{"formula": "orthorhombic perovskite PbZrO3", "sg": "Pbam", "case": "Re on the Pb site, 4h lattice site, first shell of 8 O atoms, mean neighbour separation 2.73 Å", "xc": "HSE06 hybrid DFT", "0–0 transition energy for electron capture starting from charge state +4 [eV]": 2.04, "d_FC (electron capture, initial charge state +4) [eV]": 1.23, "PL peak position for radiative electron capture by the +4 charge state [eV]": 0.81, "luminescence band width at 300 K for capture of an electron by the defect with charge +4 [eV]": 0.76}
{"formula": "clean La2O3(0001) (hexagonal polymorph)", "case": "etch step CH2F2(g) → CH2F (on 1 La and 1 O) + F (on 3 La), with the surface's La-O formed (CH2F2 breaking its C-F bond), 1.20 nm² surface cell", "xc": "r2SCAN+rVV10", "slab HOMO energy vs. vacuum before the reaction step [eV]": -5.80, "slab LUMO energy vs. vacuum before the reaction step [eV]": -1.34, "outward dipole moment of the cell at the TS relative to the unreacted surface [e Å]": 0.06}